First-principles data

We ran DFT-PBEsol on La replacing Ba (La_Ba) in barium magnesium zinc silicide Ba₂MgZn₃Si₄ (space group P4̄m2) (1 in 8) and found that its substitution energy is -0.8 eV.